First-principles data

dissociative ionization of gaseous AuCl(NH$_{3}$) by electron impact to give AuCl + NH$_{3}$⁺ + 2 e⁻; r²SCAN-D4//ωB97X-D3(BJ) (remark: not checked against measurements); thermochemical threshold energy at 0 K: 12.02 eV
native oxide of molybdenum, modeled as amorphous MoO$_{3}$ with 4.1 OH per nm², reaction [C6H5N]H* + Hf(NMe2)4 → [C6H5N]Hf(NMe2)3* + HNMe2 (Hf(NMe2)4 = tetrakis(dimethylamido)hafnium) at a full inhibitor layer of aniline (bound by aniline + OH* → C6H6N* + H2O; 2.7 per nm²), less one molecule per cell,, supercell area 1.46 nm², p$_{gas}$ = 10 Pa; transition-state theory on rev-vdW-DF2//r²SCAN+rVV10 (remark: not checked against measurements; a higher saddle may lie on the way; a structure isn't fully relaxed; from a constrained structure, not a true saddle; its electronic state is in doubt; one patch of a glass that a learned potential made; with estimated vibrations); log10 of the net rate per site in s⁻¹, ignoring competing reactions (150 °C): -0.7; log10 of the net rate per site in s⁻¹, ignoring competing reactions (250 °C): -1.1; log10 of the net rate per site in s⁻¹, ignoring competing reactions (350 °C): -1.4
the gas-phase reaction In(NEt2)3 + H2O → In(NEt2)2(OH) + HNEt2; transition-state theory on ωB97M-V//PBE0-D3(BJ) (remark: not checked against measurements; the saddle lies below the separated products; the reactants first form a complex; the barrier from the reactants' complex may be much higher; at the collision or kT/h limit); log10 of the rate per molecule in s⁻¹ under 100 Pa of the co-reactant (200 °C): 7.0
TiN(111) with a mixed O/OH termination (O:OH = 2:1) filling all sites of the next N layer, C atom (in C2H7N, which has no bond to the surface; bonded to 3 H and N; one of 2 alike) of reacted Sn(NMe2)4 (split into C6H20N3Sn (with H2 from the slab, with no bond to the surface) and C2H7N (with H from the slab, with no bond to the surface)), coverage 1.08 × 10¹⁴ cm⁻²; RPBE ΔSCF on r²SCAN+rVV10 geometries (remark: not checked against measurements; an idealized termination; other products may be lower; the hole is probably overscreened in this small cell); core-level C 1s binding-energy shift (relative to C bonded to 3 H and N in gaseous Sn(NMe2)4, after adding the adsorbate-free surface's work function): -1.32 eV
the reaction BBB* → B2* + B* on Si-terminated C54-TiSi2(111); harmonic transition-state theory on r²SCAN+rVV10//rev-vdW-DF2 (remark: the same calculation in rev-vdW-DF2 missed its lab check on barriers; the surface itself rearranges; only an estimate, as no saddle converged); log10 of the forward rate constant in s⁻¹ (200 °C): 6.7; log10 of the forward rate constant in s⁻¹ (300 °C): 7.8; log10 of the forward rate constant in s⁻¹ (400 °C): 8.5; log10 of the backward rate constant in s⁻¹ (300 °C, per site at unit coverages): 5.8
gas-phase reaction Hf(vinyl)Cl3 → HfCl3 + vinyl; a collision-limit estimate on PBE0-D3(BJ) (remark: not checked against measurements); log10 of an upper bound on the high-pressure rate constant in s⁻¹ (200 °C): -19.9; log10 of an upper bound on the high-pressure rate constant in s⁻¹ (300 °C): -13.2; log10 of an upper bound on the high-pressure rate constant in s⁻¹ (400 °C): -8.5
Al$_{3}$Sc (scandium trialuminide), (132) surface, L12 structure, unreconstructed, vicinal to (111), lowest-energy edge termination in PBEsol at midway chemical potentials, whose least coordinated atom is Sc with 6 neighbours, with 0.33 more Sc atoms per period than the crystal and its terraces would have; LDA on rescaled PBEsol geometries (remark: not checked against measurements); surface energy (chemical potentials midway between the pure elements' limits): 1.7 J/m²
diffusion of the pair of substitutional S and a vacancy on Si sites in bulk C11b WSi2; r2SCAN (remark: not checked against measurements); migration barrier: 1.28 eV
YCuSb$_{2}$ in P4/nmm, #129, structure optimized with r2SCAN; r2SCAN; mean Fermi velocity: 9.88 ×10⁵ m/s
Rh (metallic rhodium) in Fm$\bar{3}$m, #225, self-supporting film (orientation (111), thickness 1.76 nm), 8-atomic-layer slab, ordered O adsorption on the top side at a coverage of 8 × 10¹⁴ atoms/cm²; r2SCAN (remark: magnetic here, unlike the bulk, perhaps spuriously; functionals differ widely on its moments); density of states at the Fermi level (per atom of the conductor): 1.30 states/(eV atom)
Br–Te pair (neutral atoms, isolated), in the lowest electronic state located; scalar-relativistic r²SCAN; highest occupied orbital energy (0.7 Å apart): -2.93 eV; highest occupied orbital energy (0.8 Å apart): -2.92 eV; highest occupied orbital energy (0.9 Å apart): -3.01 eV; highest occupied orbital energy (1 Å apart): -3.16 eV; highest occupied orbital energy (1.1 Å apart): -3.30 eV; highest occupied orbital energy (1.2 Å apart): -3.42 eV
Cl–Mo pair (neutral atoms, isolated), lowest-lying state found, unrestricted orbitals; scalar-relativistic ωB97M-V (remark: unlike r2SCAN's); net number of unpaired spins (0.4 Å apart): 1; net number of unpaired spins (0.45 Å apart): 1; net number of unpaired spins (1.4 Å apart): 3; net number of unpaired spins (1.5 Å apart): 3; net number of unpaired spins (1.6 Å apart): 3
gaseous Si(nPr)Cl, name: chloro(propyl)silicon; binary-encounter-Bethe (BEB) theory on Hartree-Fock orbitals with an ωB97M-V threshold (remark: not checked against measurements); total electron-impact ionization cross section at 10 eV: 0.350 Å²; total electron-impact ionization cross section at 12 eV: 0.847 Å²; total electron-impact ionization cross section at 15 eV: 2.33 Å²; total electron-impact ionization cross section at 20 eV: 5.69 Å²; total electron-impact ionization cross section at 30 eV: 10.4 Å²; total electron-impact ionization cross section at 50 eV: 14.0 Å²
BPSG oxide with atomic ratios B/Si = 3/14 and P/Si = 2/14 (simulation cell Si$_{28}$B$_{6}$P$_{4}$O$_{75}$), reaction P-O + H2O → P-OH + H-O of one molecule with one P-O bond, one scissile bond (1.57 Å, chosen for a low TS), attacked P center bound to 4 O, leaving-group O to 1 P and 1 Si at 128° to the scissile bond; rev-vdW-DF2 on r²SCAN+rVV10 geometries (remark: the same calculation in r2SCAN+rVV10 missed its lab check on reaction energies; the glass is a bond-switching model); reaction energy (from the free gas and the empty glass, negative if favourable): -0.22 eV
F–Ba pair (neutral atoms, isolated), lowest electronic state found, relative to the separated-atom limit; scalar-relativistic PBE0 (remark: not checked against measurements); interaction energy (1.8 Å apart): -4.651 eV
gaseous Hf(NMe2)2(OH)⁺, singlet, cation of: bis(dimethylamido)(hydroxo)hafnium; ωB97X-D3(BJ); shortest Hf-N distance (center to ligand): 1.964 Å; longest Hf-N distance (center to ligand): 1.983 Å; Hf-O distance: 1.896 Å; N-Hf-N angle: 112 degrees; smallest N-Hf-O angle: 111 degrees; largest N-Hf-O angle: 115 degrees